DFT results

At the HSE level, Ti₂SnO₆ [C222, orthorhombic] (remark: doubtful: it includes the strain energy of another functional's geometry) shows an alloy formation enthalpy from the P6222 parent compounds TiO₂ and SnO₂ of -15.63 meV per atom.